Calculated properties

Ni9LaGe2 (I4_1/amd) by r²SCAN -> volume-normalised absorption cross-section of a small spherical particle in water over 400–700 nm 18 μm²/μm³, volume-normalised absorption cross-section of a small spherical particle in water over 700–1350 nm 3.5 μm²/μm³
Sc3Mg2Pd3 (Immm) by r²SCAN -> volume-normalised absorption cross-section of a small spherical particle in water over 400–700 nm 33 μm²/μm³, volume-normalised absorption cross-section of a small spherical particle in water over 700–1350 nm 4.9 μm²/μm³
Al2Au7Ag2 (Imm2) by r²SCAN -> volume-normalised absorption cross-section of a small spherical particle in water over 400–700 nm 22 μm²/μm³, volume-normalised absorption cross-section of a small spherical particle in water over 700–1350 nm 2.2 μm²/μm³
Y2ScZn6 (P6/mmm) by r²SCAN -> volume-normalised absorption cross-section of a small spherical particle in water over 400–700 nm 27 μm²/μm³, volume-normalised absorption cross-section of a small spherical particle in water over 700–1350 nm 6.4 μm²/μm³
Co2NdB2 (P2_1/c) by r²SCAN -> volume-normalised absorption cross-section of a small spherical particle in water over 400–700 nm 19 μm²/μm³, volume-normalised absorption cross-section of a small spherical particle in water over 700–1350 nm 4.7 μm²/μm³
TiTaGaC (P63mc) by r²SCAN -> volume-normalised absorption cross-section of a small spherical particle in water over 400–700 nm 12 μm²/μm³, volume-normalised absorption cross-section of a small spherical particle in water over 700–1350 nm 5.0 μm²/μm³
YNi4Sn2 (I4/mcm) by r²SCAN -> volume-normalised absorption cross-section of a small spherical particle in water over 400–700 nm 17 μm²/μm³, volume-normalised absorption cross-section of a small spherical particle in water over 700–1350 nm 6.5 μm²/μm³
In2AsSe (P4/mmm) by r²SCAN -> volume-normalised absorption cross-section of a small spherical particle in water over 400–700 nm 10 μm²/μm³, volume-normalised absorption cross-section of a small spherical particle in water over 700–1350 nm 11 μm²/μm³
PdCa3Ba (Pm-3m) by r²SCAN -> volume-normalised absorption cross-section of a small spherical particle in water over 400–700 nm 44 μm²/μm³, volume-normalised absorption cross-section of a small spherical particle in water over 700–1350 nm 8.4 μm²/μm³
SrCo2In9 (P6/mmm) by r²SCAN -> volume-normalised absorption cross-section of a small spherical particle in water over 400–700 nm 9.7 μm²/μm³, volume-normalised absorption cross-section of a small spherical particle in water over 700–1350 nm 2.9 μm²/μm³
TiPTe (Immm) by r²SCAN -> volume-normalised absorption cross-section of a small spherical particle in water over 400–700 nm 9.6 μm²/μm³, volume-normalised absorption cross-section of a small spherical particle in water over 700–1350 nm 4.0 μm²/μm³
InTi4PN2 (P-6m2) by r²SCAN -> volume-normalised absorption cross-section of a small spherical particle in water over 400–700 nm 14 μm²/μm³, volume-normalised absorption cross-section of a small spherical particle in water over 700–1350 nm 5.1 μm²/μm³